First-principles data

Crystal, Symmetry, System, Theory, Remark, Result
BaSSr2Te2, C2/c, -, DFT (PBEsol), -, longitudinal speed of sound in a polycrystal 3.780 km/s; transverse speed of sound in a polycrystal 2.179 km/s; elastic Debye temperature 220.7 K
As7Ga4In3, R3, -, HSE06 hybrid DFT, -, calculated widest gap near the Fermi level 0.839 eV; calculated gap between filled and empty levels 0.839 eV
MgHg2STe2, Cm, "Se substituting for Te (next to 3 Hg and 1 Mg), 1 in 12", HSE06 hybrid DFT, -, calculated widest gap near the Fermi level 0.850 eV; calculated gap between filled and empty levels 0.850 eV
MoV6W5, C2/m, "tantalum on the tungsten site (Ta_W) (site 2 of 3), site fraction 1/10", OFR2, -, density of states within about 0.4 eV of the Fermi level 0.979 states/eV per atom
La2Ni2Ga, P4/mbm, "(100) surface, 3.6 Å film", HSE06 hybrid DFT, doubtful, density of states within about 0.2 eV of the Fermi level 0.507 states/eV per atom
Ag2AuVSe4, P-42m, -, SevenNet-l3i5 (machine-learned potential), -, bulk modulus 17 GPa
ordered Ba4Si0.5Ge0.5Br4, P-1, -, WC, doubtful: it includes the strain energy of another functional's geometry, formation energy -1.85 eV per atom
Ag2Ca3Pd, P4/mmm, "gold on the palladium site (Au_Pd), site fraction 1/4", r2SCAN meta-GGA, -, substitution energy -0.23 eV